With r2SCAN, we obtain for Ni₄Co₄N [I4/mmm, No. 139] (+3.6% uniaxial strain along [001]) a DOS within ~0.2 eV of EF of 0.861 states/eV per atom, a spin polarisation in the vicinity of the Fermi level of -72.38 % and a highest spin magnetic moment among all atomic sites of 1.740 Bohr magnetons. Calculations on PtNO2F6 [Cmmm] (at 2 GPa) with TM yield a DOS within ~0.2 eV of EF of 0.582 states/eV per atom, a spin polarisation in the vicinity of the Fermi level of -81.07 % and a highest spin magnetic moment among all atomic sites of 0.461 Bohr magnetons. With HSE06, we obtain for GaAl₅P₅As [Pmm2, No. 25] (+4.5% shear strain between [001] and [010]) a calculated minimum direct energy gap of 2.008 eV, a hole conductivity effective mass (directional harmonic mean) of 0.329 m0, an E_strain of 8.531 meV atom⁻¹ and a shear component of the stress tensor of 2.908 GPa. Calculations on C₂H₄N₂S₂ [P2₁/c, No. 14] (at 4 GPa) with G0W0+BSE yield a binding energy Eb of the lowest-energy direct exciton of 1.012 eV and a BSE refractive index at 589 nm of 2.332. With r²SCAN+D3(BJ), we obtain for W₃S₂Se₄ [P3m1, No. 156] (+1.5% uniaxial strain along [11-20]) a hole conductivity effective mass (directional harmonic mean) of 0.821 m0, an E_strain of 2.712 meV atom⁻¹ and a σ (uniaxial, tension positive) of 2.887 GPa. With HSE12, we obtain for Bi₂VZr₃Hf₃ [P-62m, No. 189] a calculated band gap Eg of 0.00 eV. Calculations on HgLi₂GeS₃Se [Cc, No. 9] with r2SCAN yield an electron effective mass m* of 0.20 m0. Calculations on TaSn₂VTe₇Se [Pm, No. 6] (at 2 GPa) with r²SCAN-L yield a DOS within ~0.4 eV of EF of 0.514 states/eV per atom. With PBEsol, we obtain for Ni₂Co₃IrRu₂ [Pmmm, No. 47] (-0.75% biaxial strain in the (001) plane) a magnetization M of 0.68 Bohr magnetons per atom. With r2SCAN, we obtain for Lu₂O [P-3m1, No. 164] a mass per unit volume of 10.93 g/cm3, a ⟨dNN⟩ of 2.392 Å, a lattice parameter along the a axis of 3.407 Å, a c lattice constant of 5.532 Å and a mean distance d_avg of the 3 nearest atoms from the Lu site of 2.392 Å. Calculations on FeTa₂Si₂ [P4/mbm, No. 127] with PBEsol yield a bulk modulus of 229 GPa. Calculations on GaFePdHf [F-43m, No. 216] with HSE06 (remark: not the ground state) yield a DOS within ~0.2 eV of EF of 0.435 states/eV per atom, a spin polarisation in the vicinity of the Fermi level of -7.97 %, a VRH shear modulus G of 53.63 GPa, an E_VRH of 142.3 GPa, an elastic stiffness c11 of 187.3 GPa and an elastic stiffness c12 of 111.2 GPa.